First-principles data

With r²SCAN, we obtain for CdScNpO6 [P-31c] a principal EFG component Vzz at the Np site of 33.7 ×10²¹ V/m², an asymmetry parameter of the electric field gradient at Np of 0.00, a principal EFG component Vzz at the O site of 3.56 ×10²¹ V/m², an asymmetry parameter of the electric field gradient at O of 0.57, a magnitude of CQ(O) of 2.20 MHz and a position of the highest-frequency peak in the oxygen NQR spectrum of 0.625 MHz.